Computed values

α-Zr in P63/mmc, (0001) surface, 10.2 Å film | DFT-LDA | DOS near E_F (about ±0.2 eV) 1.534 states/eV per atom
HfC, (001)-oriented slab, roughly 9 Å in thickness, outermost Hf sites occupied by Zr | RPBE | DOS near E_F (about ±0.2 eV) 0.157 states/eV per atom
CoNiSi2 in Pmn21, (010) surface, 15.6 Å film | GGA-PBEsol | DOS near E_F (about ±0.2 eV) 0.582 states/eV per atom
Ag | vdW-DF | DOS near E_F (about ±0.2 eV) 0.278 states/eV per atom | mean carrier speed at the Fermi energy 14.25 10⁵ m/s